Computed values

- CH3CH2I adsorbed on Ir(111) precovered with 1.9 (Cp) per nm², 1.61 nm² cell: optB88-vdW//rev-vdW-DF2 (remark: the same calculation in rev-vdW-DF2 missed its lab check on clean surfaces; the layer has a lower arrangement that the search missed; the clean surface's cell may differ in width) change in E_ads with respect to the pristine surface (positive = less strongly bound) 0.14 eV
- MoO2Br2 on Al-precovered Mo(321) (5.4 Al/nm²), surface cell area 1.11 nm²: r2SCAN+rVV10//rev-vdW-DF2 (remark: the same calculation in rev-vdW-DF2 missed its lab check on clean surfaces; it may split as it lands; an adsorbed state may be short-lived) change in E_ads with respect to the pristine surface (positive = less strongly bound) 1.30 eV
- (CH3)2NNH2 on Ru(0001) with preadsorbed ethylbenzene (1.3 molecules/nm²), 1.59 nm² cell, PhEt: ethylbenzene: RPBE//rev-vdW-DF2 (remark: the same calculation in rev-vdW-DF2 missed its lab check on clean surfaces; the clean surface's cell may differ in width) change in E_ads with respect to the pristine surface (positive = less strongly bound) 0.44 eV
- O2 on Cl-precovered Rh(211) (5.6 Cl/nm²), surface cell area 1.07 nm²: rev-vdW-DF2 (remark: this method missed its lab check on clean surfaces; an adsorbed state may be short-lived; it may split as it lands) change in E_ads with respect to the pristine surface (positive = less strongly bound) 1.13 eV